Calculated properties

AuInS2 [P21, No. 4] by r²SCAN+rVV10 -> V/N 24.1 A^3/atom